[DFT (PBEsol)] NaAgTlAlS4 in I-4: CBM effective mass = 0.24 m_e
[rVV10] CHBr3 in P63, at 8 GPa: CBM effective mass = 0.69 m_e
[GLLB-SC] SSe2 in P21, -1.2% biaxial strain in the (001) plane (remark: doubtful): CBM effective mass = 0.68 m_e
[HSE06 hybrid DFT] monoclinic O3W in P21/c, +1.5% shear strain between [010] and [001]: CBM effective mass = 0.41 m_e; vs observed: unstrained O3W (P21/c): electron mass 0.9 m_e (298 K, approximate value)
[r2SCAN+D3(BJ)] Al3AsInP2Sb in Cm, +2% biaxial strain in the (100) plane: CBM effective mass = 0.16 m_e
[DFT-LDA] Cd3MgTe4 in P-4m2, on the lattice of MgZn3Te4: CBM effective mass = 0.11 m_e
[HSE06+D3] CO2-III in Cmce, +2.4% uniaxial strain along [100], other dimensions held: CBM effective mass = 0.71 m_e
[WC] Cs2SeCl2Br4 in I4/mmm: CBM effective mass = 0.57 m_e
[rev-vdW-DF2] alpha-SeSn in Pnma: CBM effective mass = 0.16 m_e
[r2SCAN meta-GGA] Al4InN7Sc2 in R3m, +2% biaxial strain in the (0001) plane, other dimensions held: CBM effective mass = 0.37 m_e
[TASK] 2H-AsGa, +3% biaxial strain in the (11-20) plane, other dimensions held: CBM effective mass = 0.05 m_e; vs observed: AsGa (phase not stated): electron mass 0.07 m_e (2.5e+18 carriers per cm³, 4.2 K, Shubnikov-de Haas effect)
[AK13] Al3As3InP in Amm2 (remark: doubtful): CBM effective mass = 0.35 m_e
[rev-vdW-DF2] SSeW in Pm, +0.75% uniaxial strain along [001] (remark: doubtful): CBM effective mass = 0.51 m_e
[r2SCAN meta-GGA] hexagonal La2O3, +1.5% shear strain between [1-100] and [0001] (remark: doubtful): CBM effective mass = 1.34 m_e
[DFT (PBEsol)] LiMgNaSe4Zr in P2/m, -1% uniaxial strain along [100]: CBM effective mass = 0.39 m_e
[DFT (PBEsol)] Hf4Ni2PdPtSi4 in Pm: CBM effective mass = 0.81 m_e